| crystal | space group | system | method | remark | total energy with respect to the rutile-type structure [meV atom⁻¹] |
|---|---|---|---|---|---|
| titanium dioxide | Pnma, #62 | - | GFN1-xTB (tight binding) | doubtful: it relaxed to a cell whose proportions differ from the given one's by over 8% | 126.3 |
| rutile germanium dioxide | P4₂/mnm, #136 | started as Pnnm | PW91 | doubtful: it includes the strain energy of another functional's geometry | -0.100 |
| ruthenium dioxide | I4₁/amd, #141 | - | PBE | doubtful: it includes the strain energy of another functional's geometry | 178.2 |
| rutile tin dioxide | - | started as Imma | PET-MAD-S 1.6 (machine-learned potential) | - | 1.12 |
| β-PtO2 | Pnnm | - | vdW-DF-cx | - | -65.07 |
| molybdenum dioxide | I4/m, #87 | - | PET-OMat-S (machine-learned potential) | - | 99.61 |
| zinc fluoride | Pbcn, #60 | - | revPBE+D3(BJ) | - | 0.360 |
| rutile magnesium fluoride | P4₂/mnm, #136 | started as Pnnm | PBE | doubtful: it includes the strain energy of another functional's geometry | -0.06 |
| CrO2 | Pbcn | - | MACE-MPA-0 (machine-learned potential) | - | 19.28 |
| hafnium oxide | I4₁/amd, #141 | - | PBEsol | - | 332.0 |
| alpha-quartz silica | P3₂21, #154 | - | MACE-MPA-0 (machine-learned potential) | - | -196.9 |
| magnesium hydride | Imma, #74 | started as C2/m | PET-MAD-S 1.6 (machine-learned potential) | - | 128.3 |
| rhodium dioxide | Fm3̄m, #225 | - | PBE | doubtful: it includes the strain energy of another functional's geometry | 308.1 |